Simulation summary

| Formula | Symmetry | Method | Remark | Alloy formation enthalpy from the Fmmm parent compounds Na2Pd3Se4 and Na2Ni3Se4 [meV per atom] |
|---|---|---|---|---|
| Na2NiPd2Se4 | Fmmm | WC | doubtful: it includes the strain energy of another functional's geometry | -0.387 |